Calculated properties

Calculations on Cu replacing Al at the (211) twin in θ CuAl$_2$ (one antisite atom per 0.74 nm²) with RPBE (remark: not checked against measurements) yield a solute segregation energy to the energetically preferred site from a substitutional site in bulk CuAl$_2$ (negative if bound) of -0.43 eV.